Calculated properties

- InGaZnO₄ (amorphous, quench rate = 3 K/ps), Zn atom (bonded to 5 O; 3.75 Å from the defect) at an O vacancy holding one H (charge -1; as H on metal; the missing O was bonded to 2 In, 1 Ga and 1 Zn; nearest metals Zn at 1.7 Å, Ga at 1.7 Å, In at 2.0 Å, In at 2.3 Å and Zn at 3.2 Å): DFT (r2SCAN) (remark: not checked against measurements; a learned potential made the glass; it may ionize in a larger cell; metals trap two of the electrons, and in HSE06 such forms are almost never as stable as charge +1; without the cell's charged background, about 0.2 eV higher per unit of positive charge; with the core hole its sign may differ) initial-state Zn 1s binding-energy shift (relative to its element's mean in the defect-free film) -0.22 eV, initial-state Zn 1s binding-energy shift (relative to the same atom without the defect) 0.05 eV